Q: What does r2SCAN give for an In atom (bonded to 6 O; 3.23 Å from the defect) at an O vacancy (charge +2; the missing O was bonded to 1 In and 2 Zn; nearest metals Zn at 2.2 Å, In at 2.6 Å, Zn at 2.9 Å, Zn at 3.2 Å and In at 3.2 Å) in amorphous In-Ga-Zn oxide (In:Ga:Zn = 3:1:2) (remark: such values missed their lab check, which had only other elements; a learned potential made the glass)?
A: The indium-115 quadrupolar coupling C_Q is 229 MHz and the asymmetry parameter η of the electric field gradient tensor is 0.63.

Task: estimate the LAK on r²SCAN geometries result for an In atom (bonded to 6 O; 2.63 Å from the defect) at interstitial H (charge -1; as a hydroxyl; nearest metals Ga at 2.3 Å, In at 2.4 Å, Ga at 2.6 Å, Zn at 2.6 Å and In at 2.6 Å) in amorphous oxide with a metal composition of In:Ga:Zn = 1:2:1 (remark: such values missed their lab check, which had only other elements; a learned potential made the glass; metals trap two of the electrons, and in HSE06 such forms are almost never as stable as charge +1; includes a lasting rearrangement of the glass).
Answer: indium-115 quadrupolar coupling C_Q 119 MHz

Q: What does r²SCAN with semicore states give for an In atom (bonded to 6 O at 2.06 to 2.30 Å) in amorphous InGaZnO$_4$ cooled from the melt at 3 K/ps (defect-free, quenched sample 3) (remark: such values missed their lab check, which had only other elements; a learned potential made the glass)?
A: The indium-115 quadrupolar coupling C_Q is -197 MHz.

Q: What does HSE06 on r²SCAN geometries give for an In atom (bonded to 5 O; 3.22 Å from the defect) at interstitial H (charge -1; as H on metal; nearest metals Zn at 1.6 Å, In at 1.8 Å, In at 3.2 Å, In at 3.4 Å and Ga at 3.5 Å) in amorphous oxide with a metal composition of In:Ga:Zn = 2:1:1 (remark: such values missed their lab check, which had only other elements; a learned potential made the glass; usually not the lowest form at this charge; includes a lasting rearrangement of the glass)?
A: The indium-115 quadrupolar coupling C_Q is -230 MHz.

Task: estimate the LAK on r²SCAN geometries result for an In atom (bonded to 5 O; 3.81 Å from the defect) at an O vacancy (charge 0; the missing O was bonded to 2 In and 2 Zn; nearest metals In at 1.8 Å, In at 2.2 Å, Zn at 2.4 Å, Zn at 3.0 Å and Zn at 3.4 Å) in amorphous In-Ga-Zn oxide (In:Ga:Zn = 1:1:4) (remark: such values missed their lab check, which had only other elements; a learned potential made the glass; it may ionize in a larger cell).
Answer: indium-115 quadrupolar coupling C_Q -185 MHz

Q: What does r2SCAN give for an In atom (bonded to 5 O; 3.30 Å from the defect) at interstitial H (charge +1; as a hydroxyl; nearest metals In at 2.6 Å, In at 2.7 Å, In at 2.7 Å, Ga at 2.9 Å and In at 3.0 Å) in amorphous In-Ga-Zn oxide (In:Ga:Zn = 10:1:1) (remark: such values missed their lab check, which had only other elements; a learned potential made the glass)?
A: The indium-115 quadrupolar coupling C_Q is -102 MHz and the asymmetry parameter η of the electric field gradient tensor is 0.86.

Task: estimate the HSE06 on r²SCAN geometries result for an In atom (bonded to 5 O; to 6 O without the defect; 3.84 Å from the defect) at an O vacancy (charge +2; the missing O was bonded to 3 In; nearest metals In at 2.5 Å, In at 2.9 Å, In at 3.2 Å, In at 3.6 Å and In at 3.8 Å) in amorphous In$_2$O$_3$ (remark: such values missed their lab check, which had only other elements; a learned potential made the glass; includes a lasting rearrangement of the glass).
Answer: indium-115 quadrupolar coupling C_Q -224 MHz

Q: What does r2SCAN give for an In atom (with a share of the trapped electrons; neighbours O at 2.14, 2.28 and 2.50 Å; nearest metal Zn at 2.94 Å; 2.51 Å from the defect) at an O vacancy holding one H (charge -1; as H on metal; the missing O was bonded to 1 In, 1 Ga and 1 Zn; nearest metals Ga at 1.8 Å, Zn at 2.0 Å, In at 2.5 Å, Zn at 3.0 Å and Zn at 3.3 Å) in amorphous oxide with a metal composition of In:Ga:Zn = 2:1:2 (remark: such values missed their lab check, which had only other elements; a learned potential made the glass; it may ionize in a larger cell; metals trap two of the electrons, and in HSE06 such forms are almost never as stable as charge +1; includes a lasting rearrangement of the glass)?
A: The indium-115 quadrupolar coupling C_Q is -283 MHz and the asymmetry parameter η of the electric field gradient tensor is 0.89.

Q: What does r2SCAN give for an In atom (bonded to 5 O at 2.04 to 2.53 Å) in amorphous oxide with a metal composition of In:Ga:Zn = 2:2:1 (defect-free, quenched sample 6) (remark: such values missed their lab check, which had only other elements; a learned potential made the glass)?
A: The indium-115 quadrupolar coupling C_Q is -221 MHz and the asymmetry parameter η of the electric field gradient tensor is 0.31.

Q: What does HSE06 on r²SCAN geometries give for an In atom (bonded to 6 O; 3.50 Å from the defect) at an O vacancy (charge +2; the missing O was bonded to 4 In; nearest metals In at 2.4 Å, In at 2.5 Å, In at 2.6 Å, In at 3.1 Å and In at 3.2 Å) in amorphous In-Ga mixed oxide with a molar In-to-Ga ratio of 3:1 (remark: such values missed their lab check, which had only other elements; a learned potential made the glass; includes a lasting rearrangement of the glass)?
A: The indium-115 quadrupolar coupling C_Q is 225 MHz.

Q: What does LAK on r²SCAN geometries give for an In atom (bonded to 5 O; 3.46 Å from the defect) at an O vacancy holding two H (charge 0; as two H on metals; the missing O was bonded to 3 In and 1 Zn; nearest metals In at 2.0 Å, In at 2.5 Å, Zn at 2.5 Å, In at 2.7 Å and In at 2.8 Å) in amorphous oxide with a metal composition of In:Ga:Zn = 5:1:3 (remark: such values missed their lab check, which had only other elements; a learned potential made the glass; includes a lasting rearrangement of the glass)?
A: The indium-115 quadrupolar coupling C_Q is -175 MHz.

Task: estimate the HSE06 on r²SCAN geometries result for an In atom (bonded to 5 O; to 6 O without the defect; 3.66 Å from the defect) at an O vacancy (charge +2; the missing O was bonded to 2 In and 2 Zn; nearest metals Zn at 2.1 Å, In at 2.1 Å, In at 2.5 Å, Zn at 2.7 Å and Zn at 3.3 Å) in amorphous oxide with a metal composition of In:Ga:Zn = 1:1:2 (remark: such values missed their lab check, which had only other elements; a learned potential made the glass).
Answer: indium-115 quadrupolar coupling C_Q -157 MHz

Q: What does HSE06 on r²SCAN geometries give for an In atom (bonded to 5 O at 2.09 to 2.16 Å) in amorphous In-Zn mixed oxide with a molar In-to-Zn ratio of 1:3 (defect-free, quenched sample 2) (remark: such values missed their lab check, which had only other elements; a learned potential made the glass)?
A: The indium-115 quadrupolar coupling C_Q is 146 MHz.

Q: What does HSE06 on r²SCAN geometries give for an In atom (bonded to 6 O; 3.58 Å from the defect) at an O vacancy (charge 0; the missing O was bonded to 3 In; nearest metals In at 1.8 Å, In at 1.9 Å, In at 2.7 Å, Zn at 3.0 Å and Zn at 3.3 Å) in amorphous In-Zn mixed oxide with a molar In-to-Zn ratio of 1:1 (remark: such values missed their lab check, which had only other elements; a learned potential made the glass)?
A: The indium-115 quadrupolar coupling C_Q is -187 MHz.

Q: What does r2SCAN give for an In atom (with a share of the trapped electrons; neighbours O at 2.02, 2.14 and 2.19 Å; nearest metal Ga at 2.77 Å; 2.6 Å from the defect) at interstitial H (charge -1; as a hydroxyl; nearest metals In at 2.6 Å, In at 2.6 Å, Zn at 2.7 Å, In at 2.8 Å and In at 2.8 Å) in amorphous In-Ga-Zn oxide (In:Ga:Zn = 4:1:1) (remark: such values missed their lab check, which had only other elements; a learned potential made the glass; metals trap two of the electrons, and in HSE06 such forms are almost never as stable as charge +1)?
A: The indium-115 quadrupolar coupling C_Q is -364 MHz and the asymmetry parameter η of the electric field gradient tensor is 0.65.

Task: estimate the r2SCAN result for an In atom (neighbours O at 2.11, 2.14, 2.14, 2.16 and 2.35 Å; nearest metal Ga at 2.97 Å; 2.27 Å from the defect) at an O vacancy (charge +2; the missing O was bonded to 1 In, 1 Ga and 1 Zn; nearest metals Zn at 1.7 Å, Ga at 2.0 Å, In at 2.3 Å, Ga at 2.6 Å and Ga at 2.8 Å) in amorphous oxide with a metal composition of In:Ga:Zn = 1:3:2 (remark: such values missed their lab check, which had only other elements; a learned potential made the glass).
Answer: indium-115 quadrupolar coupling C_Q 143 MHz and asymmetry parameter η of the electric field gradient tensor 0.80

Task: estimate the r2SCAN result for an In atom (bonded to 5 O; to 6 O without the defect; 2.01 Å from the defect) at an O vacancy (charge 0; the missing O was bonded to 3 In; nearest metals In at 1.9 Å, In at 1.9 Å, In at 2.0 Å, Ga at 3.5 Å and In at 3.8 Å) in amorphous oxide with a metal composition of In:Ga:Zn = 3:1:1 (remark: such values missed their lab check, which had only other elements; a learned potential made the glass; the sign means little, as η is near 1).
Answer: indium-115 quadrupolar coupling C_Q -134 MHz and asymmetry parameter η of the electric field gradient tensor 0.95

Q: What does r2SCAN give for an In atom (bonded to 5 O and 1 H; to 5 O without the defect; 2.17 Å from the defect) at an O vacancy holding two H (charge 0; as two H on metals; the missing O was bonded to 2 In, 1 Ga and 1 Zn; nearest metals In at 1.8 Å, Ga at 2.1 Å, Zn at 2.4 Å, In at 2.4 Å and In at 3.4 Å) in amorphous oxide with a metal composition of In:Ga:Zn = 2:3:1 (remark: such values missed their lab check, which had only other elements; a learned potential made the glass; the sign means little, as η is near 1)?
A: The indium-115 quadrupolar coupling C_Q is -178 MHz and the asymmetry parameter η of the electric field gradient tensor is 0.98.

Task: estimate the HSE06 on r²SCAN geometries result for an In atom (with a share of the trapped electrons; neighbours O at 2.09, 2.11, 2.11 and 2.13 Å; nearest metal In at 2.83 Å; 2.08 Å from the defect) at an O vacancy holding one H (charge -1; as H on metal; the missing O was bonded to 2 In and 1 Ga; nearest metals In at 1.8 Å, In at 2.1 Å, Ga at 2.1 Å, In at 3.7 Å and Ga at 3.7 Å) in amorphous In-Ga mixed oxide with a molar In-to-Ga ratio of 1:1 (remark: such values missed their lab check, which had only other elements; a learned potential made the glass; metals trap two of the electrons, and in HSE06 such forms are almost never as stable as charge +1).
Answer: indium-115 quadrupolar coupling C_Q 235 MHz and asymmetry parameter η of the electric field gradient tensor 0.58

Task: estimate the r2SCAN result for an In atom (bonded to 6 O; 3.49 Å from the defect) at an O vacancy holding one H (charge -1; as H on metal; the missing O was bonded to 2 In and 1 Ga; nearest metals In at 1.9 Å, In at 2.1 Å, Ga at 2.9 Å, In at 3.1 Å and Ga at 3.2 Å) in amorphous oxide with a metal composition of In:Ga:Zn = 4:2:3 (remark: such values missed their lab check, which had only other elements; a learned potential made the glass; it may ionize in a larger cell; metals trap two of the electrons, and in HSE06 such forms are almost never as stable as charge +1; includes a lasting rearrangement of the glass).
Answer: indium-115 quadrupolar coupling C_Q -117 MHz and asymmetry parameter η of the electric field gradient tensor 0.44

Q: What does HSE06 on r²SCAN geometries give for an In atom (bonded to 6 O; 3.76 Å from the defect) at interstitial H (charge -1; as H on metal; nearest metals Ga at 1.5 Å, Ga at 2.2 Å, Ga at 2.8 Å, Ga at 3.1 Å and Ga at 3.7 Å) in amorphous In-Ga mixed oxide with a molar In-to-Ga ratio of 1:2 (remark: such values missed their lab check, which had only other elements; a learned potential made the glass; usually not the lowest form at this charge; includes a lasting rearrangement of the glass)?
A: The indium-115 quadrupolar coupling C_Q is 152 MHz.